With r2SCAN, we obtain for Ni2RuPdGe2Si2 (Pm, No. 6) a calculated band gap of 0.00 eV.